{"compound": "Al3PSb2", "space_group": "P3m1", "system": "at 3 GPa", "method": "DFT-PBEsol", "calculated direct band gap [eV]": 0.391}